Calculated properties

Formula  Case  Method  Remark  Transition-state energy (relative to the separated reactants) [eV]  Activation barrier (from the adsorbed state) [eV]
amorphous SiO₂ with 4.1×10¹⁴ OH/cm²  reaction O-H* + Hf(NMe2)4 → O-Hf(NMe2)3* + HNMe2 (Hf(NMe2)4 = tetrakis(dimethylamido)hafnium) at a full inhibitor layer of 1,2,4-triazole (bound by triazole + OH* → C2H2N3* + H2O; 3.4 per nm²), simulation cell cross-section 1.45 nm²  r²SCAN+rVV10  not checked against measurements; a higher saddle may lie on the way; an unconfirmed saddle; one patch of a glass that a learned potential made; the slab has a lower form  -0.13  0.94
a-Si₃N₄ surface bearing 4.3 NH₂ groups and 4.3 NH groups per nm²  reaction [CH3O3S]* + HfCp(NMe2)3 → NMe2* + [CH3O3S]Hf(C5H5)(NMe2)2 (HfCp(NMe2)3 = (cyclopentadienyl)tris(dimethylamido)hafnium) at a full inhibitor layer of methanesulfonic acid (bound by MeSO3H + NH2* → CH3SO3* + NH3; 3.4 per nm²), simulation cell cross-section 1.16 nm²  optB88-vdW//r²SCAN+rVV10  not checked against measurements; from a constrained structure, not a true saddle; its edge-sharing tetrahedra may be unusually reactive; one patch of a glass that a learned potential made; the slab has a lower form  3.22  4.24